{"compound": "Hf2ZrNiPt2Al3", "space_group": "Amm2", "method": "DFT-r2SCAN", "nearest neighbours (Ni–Al) [Å]": 2.45, "nearest neighbours (Pt–Al) [Å]": 2.71, "nearest neighbours (Hf–Pt) [Å]": 2.78, "nearest neighbours (Zr–Pt) [Å]": 2.81}
{"compound": "Chevrel phase YbMo6Se8", "method": "DFT-r2SCAN", "volume [Å³ per atom]": 20.8}
{"compound": "SrY3Se4", "space_group": "Cmmm", "method": "r2SCAN+rVV10", "formation energy [eV per atom]": -2.10}
{"compound": "GaBr2F", "space_group": "Pnna, orthorhombic", "method": "r2SCAN + spin-orbit coupling", "r2SCAN gap with the coupling [eV]": 3.54}
{"compound": "TiNb2C3 (titanium niobium carbide)", "space_group": "C2/m, monoclinic", "method": "DFT-r2SCAN", "mean interband ε2 from 800 to 2500 nm": 14}
{"compound": "Y2Rh6BC", "space_group": "Fm-3m, cubic", "method": "DFT-r2SCAN", "states at the Fermi level [per eV per atom]": 0.65}
{"compound": "Ba6Pt2NBr3", "space_group": "C2/m", "method": "r2SCAN+rVV10", "states at the Fermi level per eV per atom of its element (Ba 5d)": 0.60, "states at the Fermi level per eV per atom of its element (Pt 5d)": 0.040, "states at the Fermi level per eV per atom of its element (N 2p)": 0.21, "states at the Fermi level per eV per atom of its element (Br 4p)": 0.046}
{"compound": "C7H13NO8", "space_group": "P21, monoclinic", "method": "r2SCAN+rVV10 shifted to the HSE06 gap", "refractive index at long wavelengths": 1.57, "electronic permittivity": 2.45, "refractive index at 589 nm": 1.58, "birefringence at long wavelengths": 0.108, "birefringence at 589 nm": 0.114, "Abbe number": 66}
{"compound": "Pa2ICl8", "space_group": "C2/m, monoclinic", "method": "r2SCAN+rVV10", "nearest neighbours (Pa–Cl) [Å]": 2.49, "nearest neighbours (Pa–I) [Å]": 3.09}
{"compound": "SrAu2ZnSi", "space_group": "I-4m2", "method": "DFT-r2SCAN", "reflectance (450 nm) [%]": 70, "reflectance (550 nm) [%]": 62, "reflectance (633 nm) [%]": 57, "reflectance (650 nm) [%]": 57}
{"compound": "Cs3Re4O4(PO4)3", "space_group": "P-43m, cubic", "method": "DFT-r2SCAN", "magnetic moment [μB per atom]": 0.08}
{"compound": "La2Pd3InSi4 (lanthanum palladium indium silicide)", "space_group": "P-4m2, tetragonal", "method": "DFT-r2SCAN", "interband ε2 (0.5 eV)": 46, "interband ε2 (0.75 eV)": 24, "interband ε2 (1 eV)": 18, "interband ε2 (1.25 eV)": 18, "interband ε2 (1.5 eV)": 18, "interband ε2 (2 eV)": 16}